Calculations on trigonal CoPtNi in #156 ((11-20) in-plane biaxial strain of +3%) with DFT (PBEsol) yield a D(E) averaged from about 0.2 eV below to about 0.2 eV above EF of 1.239 states/eV per atom, an avg. Fermi velocity vF of 3.120 10⁵ m/s, a spin polarisation in the vicinity of the Fermi level of -71.17 %, a highest spin moment of any atom of 1.860 μB and an average in-plane stress (tensile positive) of 12.56 GPa.

Calculations on Pb2SiC in R3m with r2SCAN+SOC yield a D(E) averaged from about 0.2 eV below to about 0.2 eV above EF of 0.226 states/eV per atom.

Calculations on cubic TaCo2 in #227 (uniaxial [111] strain of -3%) with hybrid DFT (HSE06) yield a D(E) averaged from about 0.2 eV below to about 0.2 eV above EF of 0.442 states/eV per atom, a spin polarisation in the vicinity of the Fermi level of 34.70 % and a highest spin moment of any atom of 2.131 μB.

Calculations on ZrNbCN in Pmma (+1% biaxial strain in the (001) plane) with DFT-LDA yield a D(E) averaged from about 0.2 eV below to about 0.2 eV above EF of 0.264 states/eV per atom.